Calculated properties

Compound	Case	Functional	Mo-O distance (min.) [Å]	Mo-Cl distance (min.) [Å]
gaseous MoO2Cl2(thf)⁺	doublet, in loosely held pieces, cation of: dichlorodioxo(tetrahydrofuran)molybdenum	ωB97X-D3(BJ)	1.671	2.213